Computed values

formula; space group; case; functional; calculated energy gap [eV]
Co₂Cu₂Al; Imm2, No. 44; -; PBEsol; 0.00
HfSiC2; R3m; (11-20) surface, 6.6 Å film; HSE06@PBE; 1.56
Mg₄SSe₃; P6̄m2, No. 187; -; HSE06@PBE; 3.15
SnSiO₄; Cmmm, No. 65; -; HSE06@PBE; 4.03